{"formula": "AlW2Mo3", "sg": "Pm", "case": "-1% biaxial strain in the (100) plane", "xc": "DFT (LDA)", "density of states within about 0.2 eV of the Fermi level [states/eV per atom]": 0.547}
{"formula": "Ti5SnC6", "sg": "C2/m", "xc": "GFN1-xTB (tight binding)", "volume [Å³ per atom]": 9.5}
{"formula": "PbSe (lead selenide)", "case": "nanosheet", "xc": "DFT-PBEsol", "mean in-plane Young's modulus of the sheet [N/m]": 54.54}
{"formula": "CaPbZr₂O₆ (calcium lead zirconium oxide)", "sg": "Amm2", "xc": "DFT-PBEsol", "longest distance from Zr to its first shell of neighbours [Å]": 2.286}
{"formula": "C15 NbCo₂", "case": "+3% biaxial strain in the (001) plane", "xc": "DFT-PBE", "remark": "doubtful", "energy relative to the unstrained cell [meV/atom]": 22.93}
{"formula": "Pb₂AlNbO₆ (lead aluminum niobium oxide)", "sg": "Amm2", "xc": "DFT-PBEsol", "volume [Å³ per atom]": 12.1}
{"formula": "TiSi₂NbC₄", "sg": "P3m1", "case": "-2.4% biaxial strain in the (0001) plane", "xc": "DFT-PBEsol", "strain normal to the (0001) plane [%]": 1.353}
{"formula": "ordered TiGa₀.₂₅Al₀.₇₅", "sg": "Pmmm", "case": "+1.5% biaxial strain in the (010) plane", "xc": "DFT-PBE", "density of states at the Fermi level [states/eV per atom]": 0.865, "mean in-plane stress, positive in tension [GPa]": 3.206}
{"formula": "Sc₂PbS₄ (scandium lead sulfide)", "sg": "Pnma", "case": "+2.4% biaxial strain in the (001) plane, other dimensions held", "xc": "PET-MAD-S 1.6 (machine-learned potential)", "energy relative to the unstrained cell [meV/atom]": 10.52, "mean in-plane stress, positive in tension [GPa]": 3.022}
{"formula": "Eu-Pd-In compound Eu₄PdIn₁₂", "sg": "Im3̄m", "xc": "PBE+U", "net magnetic moment [μB per atom]": 0.00}
{"formula": "ordered Zr₀.₂₅Ti₀.₇₅Si", "sg": "Pm", "xc": "SCAN", "density of states within about 0.4 eV of the Fermi level [states/eV per atom]": 0.347}
{"formula": "SnMoSe₂Te₂", "sg": "P3m1", "xc": "PBE+D3(BJ)", "density of states within about 0.2 eV of the Fermi level [states/eV per atom]": 0.320}
{"formula": "PbGeSi₁₄", "sg": "P4̄2m", "case": "-2% biaxial strain in the (100) plane", "xc": "PET-MAD-S 1.6 (machine-learned potential)", "energy relative to the unstrained cell [meV/atom]": 7.224, "mean in-plane stress, positive in tension [GPa]": -2.810}
{"formula": "ordered Sc₀.₆In₀.₄N", "sg": "C2/m", "case": "+0.5% uniaxial strain along [001]", "xc": "DFT-PBE", "energy relative to the unstrained cell [meV/atom]": 0.329, "uniaxial stress, positive in tension [GPa]": 1.646}
{"formula": "ordered Hf₀.₅Zr₀.₅N", "sg": "P6̄m2", "case": "-0.75% uniaxial strain along [1-100]", "xc": "PET-OMAD-S (machine-learned potential)", "volume [Å³ per atom]": 11.5}
{"formula": "KTlCl₂ (potassium thallium chloride)", "sg": "P3̄m1", "xc": "SevenNet-l3i5 (machine-learned potential)", "formation energy [eV per atom]": -1.52}